Calculated properties

crystal & space group & method & result \\
\hline
HfCaSe3 & P6_3/mmc, hexagonal & r2SCAN+rVV10 & mean Bader atomic volume of calcium 17.4 Å³; mean Bader atomic volume of hafnium 12.6 Å³; mean Bader atomic volume of selenium 33.8 Å³ \\
AlGa2RuBa & P4/mmm, tetragonal & r²SCAN & mean Bader atomic volume of barium 27.2 Å³; mean Bader atomic volume of ruthenium 28.5 Å³; mean Bader atomic volume of gallium 21.2 Å³; mean Bader atomic volume of aluminum 14.4 Å³ \\
CaRhO3 & P21/m & r²SCAN & mean Bader atomic volume of calcium 10.9 Å³; mean Bader atomic volume of rhodium 11.0 Å³; mean Bader atomic volume of oxygen 11.3 Å³ \\
InCsH & R-3m, rhombohedral & r2SCAN+rVV10 & mean Bader atomic volume of cesium 39.8 Å³; mean Bader atomic volume of indium 33.8 Å³; mean Bader atomic volume of hydrogen 13.6 Å³ \\
Tl2CaHfO6 & R3 & r²SCAN & mean Bader atomic volume of thallium 16.7 Å³; mean Bader atomic volume of calcium 11.6 Å³; mean Bader atomic volume of hafnium 10.2 Å³; mean Bader atomic volume of oxygen 14.1 Å³ \\
TiNbSe4 & P2/m & r2SCAN+rVV10 & mean Bader atomic volume of titanium 9.6 Å³; mean Bader atomic volume of niobium 13.3 Å³; mean Bader atomic volume of selenium 27.4 Å³ \\
Au3PtLa4 & Pmm2, orthorhombic & r²SCAN & mean Bader atomic volume of lanthanum 23.2 Å³; mean Bader atomic volume of platinum 30.7 Å³; mean Bader atomic volume of gold 31.1 Å³ \\
Ga3Zn3Mg10 & P-62m, hexagonal & r²SCAN & mean Bader atomic volume of magnesium 8.0 Å³; mean Bader atomic volume of zinc 37.4 Å³; mean Bader atomic volume of gallium 40.4 Å³ \\
Ir3Rh3Ti2 & Pmmm, orthorhombic & r²SCAN & mean Bader atomic volume of titanium 8.6 Å³; mean Bader atomic volume of rhodium 14.9 Å³; mean Bader atomic volume of iridium 17.0 Å³ \\
Ca3Se2S & P-3m1 & r2SCAN+rVV10 & mean Bader atomic volume of calcium 13.6 Å³; mean Bader atomic volume of selenium 37.0 Å³; mean Bader atomic volume of sulfur 33.8 Å³ \\
BiAu2Sr2P & P-6m2, hexagonal & r2SCAN+rVV10 & mean Bader atomic volume of strontium 19.3 Å³; mean Bader atomic volume of gold 28.9 Å³; mean Bader atomic volume of bismuth 33.2 Å³; mean Bader atomic volume of phosphorus 28.0 Å³ \\
RuAgO3 & R-3, rhombohedral & r²SCAN & mean Bader atomic volume of silver 17.2 Å³; mean Bader atomic volume of ruthenium 10.1 Å³; mean Bader atomic volume of oxygen 12.0 Å³ \\
Au5Pt5Ca2 & Pmmm, orthorhombic & r²SCAN & mean Bader atomic volume of calcium 13.9 Å³; mean Bader atomic volume of platinum 20.8 Å³; mean Bader atomic volume of gold 20.1 Å³ \\
C10H6AgNO2 & P-1, triclinic & r2SCAN+rVV10 & mean Bader atomic volume of silver 19.3 Å³; mean Bader atomic volume of carbon 9.4 Å³; mean Bader atomic volume of oxygen 15.1 Å³; mean Bader atomic volume of nitrogen 12.5 Å³; mean Bader atomic volume of hydrogen 6.4 Å³ \\
GaHf4P & P4/mcc, tetragonal & r²SCAN & mean Bader atomic volume of hafnium 17.9 Å³; mean Bader atomic volume of gallium 20.2 Å³; mean Bader atomic volume of phosphorus 19.5 Å³ \\
Al3Ta2Hf2 & P6/mmm, hexagonal & r²SCAN & mean Bader atomic volume of hafnium 16.4 Å³; mean Bader atomic volume of tantalum 20.7 Å³; mean Bader atomic volume of aluminum 16.6 Å³ \\
Na4CaU3N8 & R-3m & r²SCAN & mean Bader atomic volume of sodium 9.1 Å³; mean Bader atomic volume of calcium 12.1 Å³; mean Bader atomic volume of uranium 15.9 Å³; mean Bader atomic volume of nitrogen 17.2 Å³ \\
Pd3Yb2Ge5 & Ibam, orthorhombic & r²SCAN & mean Bader atomic volume of ytterbium 16.5 Å³; mean Bader atomic volume of palladium 19.9 Å³; mean Bader atomic volume of germanium 18.5 Å³ \\
GaZnAg & I4mm, tetragonal & r²SCAN & mean Bader atomic volume of silver 18.6 Å³; mean Bader atomic volume of zinc 14.3 Å³; mean Bader atomic volume of gallium 16.1 Å³ \\
Ti3Sm3O8Se2 & P2_1/m, monoclinic & r2SCAN+U & mean Bader atomic volume of samarium 16.0 Å³; mean Bader atomic volume of titanium 7.6 Å³; mean Bader atomic volume of oxygen 13.2 Å³; mean Bader atomic volume of selenium 31.3 Å³ \\
Na2Pd3O4 & Immm & r²SCAN & mean Bader atomic volume of sodium 7.8 Å³; mean Bader atomic volume of palladium 15.9 Å³; mean Bader atomic volume of oxygen 11.6 Å³ \\
RuPtGaAl & F-43m & r²SCAN & mean Bader atomic volume of ruthenium 18.4 Å³; mean Bader atomic volume of platinum 21.4 Å³; mean Bader atomic volume of gallium 10.4 Å³; mean Bader atomic volume of aluminum 4.8 Å³ \\
GaFr2Cl5 & I4mm, tetragonal & r2SCAN+rVV10 & mean Bader atomic volume of francium 41.6 Å³; mean Bader atomic volume of gallium 10.3 Å³; mean Bader atomic volume of chlorine 32.5 Å³ \\
ReMgPb2O6 & Fm-3m, cubic & r²SCAN & mean Bader atomic volume of lead 19.2 Å³; mean Bader atomic volume of magnesium 4.5 Å³; mean Bader atomic volume of rhenium 8.9 Å³; mean Bader atomic volume of oxygen 12.3 Å³ \\